When CuAgAl2C2O2Cl8 [P1] (+0.75% uniaxial strain along [010]) is calculated with HSE06+D3(BJ), the calculated minimum direct band gap is 5.467 eV.